First-principles data

Task: estimate the ωB97M-V/SMD//B3LYP-D4 result for the first transition state in the aqueous cleavage of the Si-H bond of Si(GeH3)(OH)2-H (a cluster model of SiGe) by F⁻ (3 further explicit waters, etchant at 1 mol/L, associative path; at this point: Si-F forms).
Answer: Si-H Wiberg bond order (bond to the leaving group) 0.81, intrinsic atomic orbital charge on the central Si 1.29 e, intrinsic atomic orbital charge on the leaving H -0.27 e and Si-F Wiberg bond order (forming bond) 0.23

Q: What does ωB97M-V/SMD//B3LYP-D4 give for the intermediate in the aqueous cleavage of the Si-H bond of SiF3-H by OH⁻ (3 further explicit waters, etchant at 1 mol/L, associative path; at this point: adduct)?
A: The Si-H Wiberg bond order (bond to the leaving group) is 0.81, the intrinsic atomic orbital charge on the central Si is 1.76 e, the intrinsic atomic orbital charge on the leaving H is -0.27 e and the Si-O Wiberg bond order (new bond) is 0.71.

Q: What does ωB97M-V/SMD//B3LYP-D4 give for the intermediate in the aqueous oxidation of the Si-H bond of SiH(SiH3)2-H (a cluster model of silicon) by H2O2 (3 further explicit waters, etchant at 1 mol/L, multistep oxidation; at this point: adduct)?
A: The Si-H Wiberg bond order (bond to the leaving group) is 0.89, the intrinsic atomic orbital charge on the central Si is 0.41 e, the intrinsic atomic orbital charge on the leaving H is -0.17 e and the Si-O Wiberg bond order (new bond) is 0.28.

Q: What does ωB97M-V/SMD//B3LYP-D4 give for the first transition state in the aqueous cleavage of the Si-H bond of Si(OSiH3)3-H (a cluster model of silicon's native oxide) by HF2⁻ (3 further explicit waters, etchant at 1 mol/L, associative path; at this point: Si-F forms and Si-O forms)?
A: The Si-H Wiberg bond order (bond to the leaving group) is 0.81, the intrinsic atomic orbital charge on the central Si is 1.59 e and the intrinsic atomic orbital charge on the leaving H is -0.25 e.

Q: What does ωB97M-V/SMD//B3LYP-D4 give for the first transition state in the aqueous cleavage of the Si-H bond of Si(OSiH3)3-H (a cluster model of silicon's native oxide) by HF2⁻ with NH4⁺ (3 further explicit waters, etchant at 1 mol/L, its parts already together, associative path; at this point: Si-F forms)?
A: The Si-H Wiberg bond order (bond to the leaving group) is 0.84, the intrinsic atomic orbital charge on the central Si is 1.64 e, the intrinsic atomic orbital charge on the leaving H is -0.20 e and the Si-F Wiberg bond order (forming bond) is 0.16.

Task: estimate the ωB97M-V/SMD//B3LYP-D4 result for the intermediate in the aqueous cleavage of the Si-H bond of Si(SiH3)(NH2)(OH)-H (a cluster model of silicon with nitrogen) by OH⁻ (3 further explicit waters, etchant at 1 mol/L, associative path; at this point: adduct).
Answer: Si-H Wiberg bond order (bond to the leaving group) 0.84, intrinsic atomic orbital charge on the central Si 1.19 e and intrinsic atomic orbital charge on the leaving H -0.23 e

Task: estimate the ωB97M-V/SMD//B3LYP-D4 result for the second transition state in the aqueous oxidation of the Si-H bond of Si(SiH3)(SnH3)(OH)-H (a cluster model of SiGeSn) by peracetic acid (3 further explicit waters, etchant at 1 mol/L, multistep oxidation; at this point: H-O forms, Si-H breaks, O-O breaks and H transfer).
Answer: Si-H Wiberg bond order (bond to the leaving group) 0.67, intrinsic atomic orbital charge on the central Si 0.88 e and intrinsic atomic orbital charge on the leaving H -0.13 e

Q: What does ωB97M-V/SMD//B3LYP-D4 give for the first transition state in the aqueous oxidation of the Si-H bond of Si(SiH3)(NH2)(OH)-H (a cluster model of silicon with nitrogen) by HO2⁻ (3 further explicit waters, etchant at 1 mol/L, multistep oxidation; at this point: Si-O forms)?
A: The Si-H Wiberg bond order (bond to the leaving group) is 0.83, the intrinsic atomic orbital charge on the central Si is 1.15 e, the intrinsic atomic orbital charge on the leaving H is -0.24 e and the Si-O Wiberg bond order (forming bond) is 0.17.

Task: estimate the ωB97M-V/SMD//B3LYP-D4 result for the first transition state in the aqueous cleavage of the Si-H bond of Si(SiH3)(CH3)(OH)-H (a cluster model of silicon with carbon) by F⁻ (3 further explicit waters, etchant at 1 mol/L, associative path; at this point: Si-F forms).
Answer: Si-H Wiberg bond order (bond to the leaving group) 0.91, intrinsic atomic orbital charge on the central Si 1.07 e, intrinsic atomic orbital charge on the leaving H -0.17 e and Si-F Wiberg bond order (forming bond) 0.17

Task: estimate the ωB97M-V/SMD//B3LYP-D4 result for the third intermediate in the aqueous oxidation of the Si-H bond of SiHF2-H by HO2⁻ (3 further explicit waters, etchant at 1 mol/L, multistep oxidation; at this point: adduct).
Answer: Si-H Wiberg bond order (bond to the leaving group) 0.85, intrinsic atomic orbital charge on the central Si 1.46 e, intrinsic atomic orbital charge on the leaving H -0.23 e and Si-O Wiberg bond order (new bond) 0.37

Q: What does ωB97M-V/SMD//B3LYP-D4 give for the second transition state in the aqueous cleavage of the Si-H bond of Si(OSiH3)3-H (a cluster model of silicon's native oxide) by water (helped by H3PO4) (3 further explicit waters, etchant at 1 mol/L, associative path; at this point: Si-H breaks and 2 H transfers)?
A: The Si-H Wiberg bond order (bond to the leaving group) is 0.41, the intrinsic atomic orbital charge on the central Si is 1.75 e and the intrinsic atomic orbital charge on the leaving H is -0.27 e.

Task: estimate the ωB97M-V/SMD//B3LYP-D4 result for the second transition state in the aqueous cleavage of the Si-H bond of SiH(SiH3)2-H (a cluster model of silicon) by OH⁻ (3 further explicit waters, etchant at 1 mol/L, associative path; at this point: Si-H breaks).
Answer: Si-H Wiberg bond order (bond to the leaving group) 0.10, intrinsic atomic orbital charge on the central Si 0.66 e and intrinsic atomic orbital charge on the leaving H -0.48 e

Q: What does ωB97M-V/SMD//B3LYP-D4 give for the first intermediate in the aqueous cleavage of the Si-H bond of Si(GeH3)2(SiH3)-H (a cluster model of SiGe) by OH⁻ (3 further explicit waters, etchant at 1 mol/L, associative path; at this point: adduct)?
A: The Si-H Wiberg bond order (bond to the leaving group) is 0.91, the intrinsic atomic orbital charge on the central Si is 0.54 e, the intrinsic atomic orbital charge on the leaving H is -0.14 e and the Si-O Wiberg bond order (new bond) is 0.50.

Q: What does ωB97M-V/SMD//B3LYP-D4 give for the intermediate in the aqueous cleavage of the Si-H bond of Si(GeH3)3-H (a cluster model of SiGe) by HF (3 further explicit waters, etchant at 1 mol/L, associative path; at this point: adduct)?
A: The Si-H Wiberg bond order (bond to the leaving group) is 0.91, the intrinsic atomic orbital charge on the central Si is 0.48 e, the intrinsic atomic orbital charge on the leaving H is -0.15 e and the Si-F Wiberg bond order (new bond) is 0.29.

Task: estimate the ωB97M-V/SMD//B3LYP-D4 result for the second transition state in the aqueous cleavage of the Si-H bond of SiH(SiH3)2-H (a cluster model of silicon) by HF with acetic acid (3 further explicit waters, etchant at 1 mol/L, its parts already together, associative path; at this point: Si-H breaks and 2 H transfers).
Answer: Si-H Wiberg bond order (bond to the leaving group) 0.42, intrinsic atomic orbital charge on the central Si 0.55 e and intrinsic atomic orbital charge on the leaving H -0.29 e

Task: estimate the ωB97M-V/SMD//B3LYP-D4 result for the intermediate in the aqueous oxidation of the Si-H bond of Si(GeH3)2(OH)-H (a cluster model of SiGe) by HO2⁻ (3 further explicit waters, etchant at 1 mol/L, multistep oxidation; at this point: adduct).
Answer: Si-H Wiberg bond order (bond to the leaving group) 0.84, intrinsic atomic orbital charge on the central Si 1.00 e and intrinsic atomic orbital charge on the leaving H -0.22 e

Task: estimate the ωB97M-V/SMD//B3LYP-D4 result for the intermediate in the aqueous cleavage of the Si-H bond of Si(OSiH3)(SiH3)2-H (a cluster model of silicon's native oxide) by F⁻ (3 further explicit waters, etchant at 1 mol/L, associative path; at this point: adduct).
Answer: Si-H Wiberg bond order (bond to the leaving group) 0.92, intrinsic atomic orbital charge on the central Si 0.69 e, intrinsic atomic orbital charge on the leaving H -0.14 e and Si-F Wiberg bond order (new bond) 0.14

Q: What does ωB97M-V/SMD//B3LYP-D4 give for the first transition state in the aqueous oxidation of the Si-H bond of Si-H at a corner of a ten-atom cage cut from silicon and capped with H, as on a (111) face (a cluster model of silicon) by H2O2 (3 further explicit waters, etchant at 1 mol/L, multistep oxidation; at this point: Si-O forms and 2 H transfers)?
A: The Si-H Wiberg bond order (bond to the leaving group) is 0.91, the intrinsic atomic orbital charge on the central Si is 0.29 e, the intrinsic atomic orbital charge on the leaving H is -0.13 e and the Si-O Wiberg bond order (forming bond) is 0.27.

Q: What does ωB97M-V/SMD//B3LYP-D4 give for the first intermediate in the aqueous cleavage of the Si-H bond of Si-H on the dimer of a nine-atom cage cut from Si(100) and capped with H (a cluster model of silicon) by OH⁻ (3 further explicit waters, etchant at 1 mol/L, associative path; at this point: adduct)?
A: The Si-H Wiberg bond order (bond to the leaving group) is 0.88, the intrinsic atomic orbital charge on the central Si is 0.44 e, the intrinsic atomic orbital charge on the leaving H is -0.15 e and the Si-O Wiberg bond order (new bond) is 0.40.

Task: estimate the ωB97M-V/SMD//B3LYP-D4 result for the second transition state in the aqueous cleavage of the Si-H bond of Si(OSiH3)3-H (a cluster model of silicon's native oxide) by HO2⁻ (keeping its O-O bond) (3 further explicit waters, etchant at 1 mol/L, associative path; at this point: Si-H breaks and H transfer).
Answer: Si-H Wiberg bond order (bond to the leaving group) 0.24, intrinsic atomic orbital charge on the central Si 1.79 e and intrinsic atomic orbital charge on the leaving H -0.27 e

Q: What does ωB97M-V/SMD//B3LYP-D4 give for the intermediate in the aqueous cleavage of the Si-H bond of Si(OH)3-H by HF (3 further explicit waters, etchant at 1 mol/L, associative path; at this point: adduct)?
A: The Si-H Wiberg bond order (bond to the leaving group) is 0.82, the intrinsic atomic orbital charge on the central Si is 1.67 e, the intrinsic atomic orbital charge on the leaving H is -0.25 e and the Si-F Wiberg bond order (new bond) is 0.47.

Task: estimate the ωB97M-V/SMD//B3LYP-D4 result for the second transition state in the aqueous cleavage of the Si-H bond of Si(SiH3)3-H (a cluster model of silicon) by water (3 further explicit waters, in pure water, associative path; at this point: Si-H breaks and 2 H transfers).
Answer: Si-H Wiberg bond order (bond to the leaving group) 0.42, intrinsic atomic orbital charge on the central Si 0.47 e and intrinsic atomic orbital charge on the leaving H -0.31 e

Q: What does ωB97M-V/SMD//B3LYP-D4 give for the first transition state in the aqueous oxidation of the Si-H bond of Si(OSiH3)(SiH3)2-H (a cluster model of silicon's native oxide) by H2O2 (3 further explicit waters, etchant at 1 mol/L, multistep oxidation; at this point: Si-O forms and 2 H transfers)?
A: The Si-H Wiberg bond order (bond to the leaving group) is 0.89, the intrinsic atomic orbital charge on the central Si is 0.69 e, the intrinsic atomic orbital charge on the leaving H is -0.18 e and the Si-O Wiberg bond order (forming bond) is 0.41.

Task: estimate the ωB97M-V/SMD//B3LYP-D4 result for the first transition state in the aqueous cleavage of the Si-H bond of Si(AsH2)(SiH3)(OH)-H (a cluster model of silicon with arsenic) by HF2⁻ (3 further explicit waters, etchant at 1 mol/L, associative path; at this point: Si-F forms).
Answer: Si-H Wiberg bond order (bond to the leaving group) 0.88, intrinsic atomic orbital charge on the central Si 0.88 e, intrinsic atomic orbital charge on the leaving H -0.18 e and Si-F Wiberg bond order (forming bond) 0.21